PBEsol run on dhcp Pd [P63/mmc], neutral C interstitial, 36-atom cell finished: density of states within about 0.4 eV of the Fermi energy = 1.613 states/eV per atom